HISS predicts that an O vacancy near the interface of Al2O3 on In-terminated InP(001) (0.7 Å into the amorphous Al2O3 from interface 2, the lower cation-terminated (001) face of InP against Al2O3, at a site bonded to 2 Al + 1 In) (remark: one site in one model; shallow levels aren't counted; a lower structure may be missing) has a thermodynamically stable charge state for EF at the InP valence band maximum of 2 e and a stable charge state at the CBM of InP of 0.00 e.